Computed values

SevenNet-l3i5 (machine-learned potential) predicts that TaNi5 (F-43m, No. 216) has a bulk modulus B of 200 GPa.
mTASK gives CsPbInCl6 (P312) (+0.75% biaxial strain in the (0001) plane) a calculated lowest direct band-gap energy E_dir of 5.132 eV.
MN15 gives VCoNiSi3 (R3m) (+2.25% uniaxial strain along [1-100]) an onset of the high-absorption region (α ≥ 10/μm) of 2.733 eV, an optical reflectivity at a wavelength of 589 nm of 42.44 %, a real refractive index (589 nm) of 4.739, an optical extinction coefficient at a wavelength of 589 nm of 0.000, a real refractive index (193 nm) of 2.360 and an optical extinction coefficient at a wavelength of 193 nm of 3.006.
HSE06 hybrid DFT predicts that Ag2Ni5 (I4/mmm, No. 139) (remark: doubtful: the cell isn't fully relaxed) has a density of electronic states g(E) within roughly 0.2 eV on either side of the Fermi level of 0.448 states/eV per atom, a spin polarization near the Fermi level of -52.03 % and a highest spin magnetic moment among all atomic sites of 0.949 Bohr magnetons.